DFT results

## ruthenium (10-10) surface, bare before adsorption, with 6.5 × 10¹⁴ I atoms/cm² adsorbed, 0.92 nm² surface cell
r2SCAN+rVV10 results
remark: from a provisional projection; its electronic state is in doubt; r2SCAN+rVV10's magnetism here may be an artefact
mean ICOHP of the intact back bonds to Ru before the modification (surface Ru bonded to 1 I of the added atoms): -1.60 eV
mean ICOHP of the intact back bonds to Ru after the modification (surface Ru bonded to 1 I of the added atoms): -1.56 eV